Simulation summary

Q: What does PET-OMat-S (machine-learned potential) give for CaY₂Au₂CuIn₃ (Amm2, No. 38)?
A: The lowest ω_opt(Γ) (< 0 if imaginary) is 74.32 cm-1.

Q: What does SevenNet-l3i5 (machine-learned potential) give for Co₂Cu₃Al₂ intermetallic (R3m, No. 160)?
A: The lowest ω_opt(Γ) (< 0 if imaginary) is 59.64 cm-1.

Q: What does MACE-MPA-0 (machine-learned potential) give for Nb2Co3Al (P63/mmc)?
A: The lowest ω_opt(Γ) (< 0 if imaginary) is 72.60 cm-1.

Task: estimate the PET-OMAD-S (machine-learned potential) result for titanium vanadium tungsten nitride (TiV₂WN₂) (Imm2, No. 44).
Answer: lowest ω_opt(Γ) (< 0 if imaginary) -53.29 cm-1

Q: What does DFT (PBEsol) give for HfWSi₂C₄ (P3m1, No. 156)?
A: The lowest ω_opt(Γ) (< 0 if imaginary) is 50.37 cm-1.

Q: What does DFT (PBEsol) give for scandium indium aluminum nitride (Sc₂InAlN₄) (P4mm, No. 99)?
A: The lowest ω_opt(Γ) (< 0 if imaginary) is -97.00 cm-1.

Task: estimate the MACE-MPA-0 (machine-learned potential) result for FeCoNi intermetallic (P4/mmm, No. 123).
Answer: lowest ω_opt(Γ) (< 0 if imaginary) 100.2 cm-1

Q: What does DFT (PBEsol) give for tungsten molybdenum germanide (WMoGe₂) (P6̄m2, No. 187)?
A: The lowest ω_opt(Γ) (< 0 if imaginary) is 159.8 cm-1.

Task: estimate the MEAM (force field) result for Fe₃CoNi₃ intermetallic (R3m, No. 160).
Answer: lowest ω_opt(Γ) (< 0 if imaginary) 53.58 cm-1

Task: estimate the SevenNet-l3i5 (machine-learned potential) result for Pd₆Au₂Ag intermetallic (C2/m, No. 12).
Answer: lowest ω_opt(Γ) (< 0 if imaginary) 62.66 cm-1

Task: estimate the DFT (r2SCAN) result for iron arsenide (Fe₅As) (Cmmm, No. 65) (remark: doubtful: it relaxed to a cell whose proportions differ from the given one's by over 8%).
Answer: lowest ω_opt(Γ) (< 0 if imaginary) 97.01 cm-1

Q: What does MACE-MPA-0 (machine-learned potential) give for TiPt3Si6 (P3m1)?
A: The lowest ω_opt(Γ) (< 0 if imaginary) is 37.41 cm-1.

Q: What does SevenNet-l3i5 (machine-learned potential) give for FeSeO₄ (Pmn2₁, No. 31) (remark: not the ground state)?
A: The lowest ω_opt(Γ) (< 0 if imaginary) is 74.66 cm-1.

Task: estimate the MACE-MPA-0 (machine-learned potential) result for RuPtNi₂ intermetallic (I4̄m2, No. 119).
Answer: lowest ω_opt(Γ) (< 0 if imaginary) 150.4 cm-1

Task: estimate the SevenNet-l3i5 (machine-learned potential) result for Ti3W3Al2 (R32).
Answer: lowest ω_opt(Γ) (< 0 if imaginary) 92.09 cm-1

Task: estimate the rVV10 result for RhTeBr (P2₁/m, No. 11).
Answer: lowest ω_opt(Γ) (< 0 if imaginary) 65.96 cm-1

Q: What does DFT (r2SCAN) give for Ba2SrFeO6 (I4/m) (remark: doubtful)?
A: The lowest ω_opt(Γ) (< 0 if imaginary) is 43.48 cm-1.

Q: What does EAM (force field) give for Ti₂CoAl intermetallic (R3m, No. 160) (remark: doubtful: it relaxed to a cell whose proportions differ from the given one's by over 8%)?
A: The lowest ω_opt(Γ) (< 0 if imaginary) is 77.20 cm-1.

Q: What does MACE-MPA-0 (machine-learned potential) give for gallium tantalum oxide (GaTaO₄) (C2/m, No. 12)?
A: The lowest ω_opt(Γ) (< 0 if imaginary) is 94.23 cm-1.

Q: What does DFT (PBEsol) give for chromium molybdenum vanadium nitride (Cr₂MoVN₄) (P6̄m2, No. 187)?
A: The lowest ω_opt(Γ) (< 0 if imaginary) is 169.1 cm-1.

Task: estimate the PET-OMat-S (machine-learned potential) result for NbW₂Mo₈ intermetallic (C2/m, No. 12).
Answer: lowest ω_opt(Γ) (< 0 if imaginary) 138.7 cm-1

Q: What does PET-OMat-S (machine-learned potential) give for TaMnRuGa intermetallic (F4̄3m, No. 216)?
A: The lowest ω_opt(Γ) (< 0 if imaginary) is 162.2 cm-1.

Task: estimate the MACE-MPA-0 (machine-learned potential) result for zirconium cobalt germanide (Zr₂CoGe) (P2₁/m, No. 11).
Answer: lowest ω_opt(Γ) (< 0 if imaginary) 86.52 cm-1

Task: estimate the DFT (PBEsol) result for NiCu₄Al₅ intermetallic (P4/mmm, No. 123).
Answer: lowest ω_opt(Γ) (< 0 if imaginary) 83.11 cm-1

Task: estimate the DFT (PBEsol) result for CdHg₄Se₂Te₃ (R3m, No. 160).
Answer: lowest ω_opt(Γ) (< 0 if imaginary) 15.84 cm-1

Task: estimate the PET-OMAD-S (machine-learned potential) result for yttrium hafnium nitride (Y₂HfN₃) (I4/mmm, No. 139).
Answer: lowest ω_opt(Γ) (< 0 if imaginary) 143.7 cm-1

Task: estimate the PET-OMat-S (machine-learned potential) result for manganese cobalt germanide (MnCo₄Ge₆) (I4̄2m, No. 121).
Answer: lowest ω_opt(Γ) (< 0 if imaginary) 75.23 cm-1

Task: estimate the MACE-MPA-0 (machine-learned potential) result for MgY2HfO6 (P21/c).
Answer: lowest ω_opt(Γ) (< 0 if imaginary) 75.31 cm-1

Q: What does DFT (PBEsol) give for tantalum nickel arsenide (TaNi₇As₂) (I4/mmm, No. 139)?
A: The lowest ω_opt(Γ) (< 0 if imaginary) is 91.15 cm-1.

Task: estimate the PET-OMat-S (machine-learned potential) result for Tl₂ZnSiTe₄ (I4̄2m, No. 121).
Answer: lowest ω_opt(Γ) (< 0 if imaginary) 13.68 cm-1

Q: What does MACE-MPA-0 (machine-learned potential) give for PtNi₂Cu₅ intermetallic (I4/mmm, No. 139)?
A: The lowest ω_opt(Γ) (< 0 if imaginary) is 100.4 cm-1.

Q: What does DFT (PBEsol) give for SrCaGe (F-43m)?
A: The lowest ω_opt(Γ) (< 0 if imaginary) is 134.7 cm-1.